Calculated properties

Within r2SCAN+rVV10, BaBi2O12Te2 in P-3 is found to have a shear modulus of 17 GPa and a Young's modulus E of 46 GPa.
intermetallic FeNi2 in Pmma was studied in r²SCAN, where its shear modulus equals 98 GPa and its Young's modulus E equals 254 GPa.